{"compound": "Be2SnGeP4", "space_group": "I-4, #82", "system": "Be on the Ge site, under the most favorable growth conditions for the defect", "method": "r2SCAN with HSE06 band edges", "remark": "further charges may be stable", "ΔHf (EF = E_VBM + Eg/2) [eV]": 0.71}
{"compound": "Ca4GaN", "space_group": "Cmcm, #63", "method": "r2SCAN+rVV10", "minimum calcium–nitrogen bond distance d_min [Å]": 2.30, "minimum calcium–gallium bond distance d_min [Å]": 3.25}
{"compound": "Ta4AlC3", "space_group": "P63/mmc, #194", "system": "Ag in dilute solid solution", "method": "DFT-r2SCAN", "remark": "it replaces Al; with a chemical potential of -0.16 eV for the replaced atom", "heat of solution ΔH_sol from the pure element [eV]": 0.37}
{"compound": "SrMnCuGe2(103)", "space_group": "I-4m2, #119", "system": "Cu-terminated, with Ge beneath", "method": "DFT-r2SCAN", "work function Φ [eV]": 3.79}
{"compound": "rutile tin(IV) oxide", "system": "Mg incorporated on the Sn sublattice", "method": "PBE0", "(0/-) thermodynamic transition level above the valence band edge [eV]": 1.33, "(-/2-) thermodynamic transition level above the valence band edge [eV]": 1.59}
{"compound": "ScNi2P2", "space_group": "I4/mmm", "system": "(103) surface, ending in Ni over P", "method": "DFT-r2SCAN", "surface energy σ [J m⁻²]": 1.07}
{"compound": "beta-Si3N4", "space_group": "P63/m", "system": "vacancy of Si next to interstitial O", "method": "DFT-HSE06", "remark": "the host may rearrange around v_Si–O_i(-6); v_Si–O_i(-6) may not be converged; v_Si–O_i can rearrange into a lower defect; shallow levels aren't counted", "lower limit of the stable charge-state range [e]": -6}
{"compound": "AgGaTeS(010)", "space_group": "Cc, #9", "system": "Ag-terminated, with Te beneath", "method": "r2SCAN+rVV10", "direction-averaged surface stress (tensile positive) [N/m]": 0.7}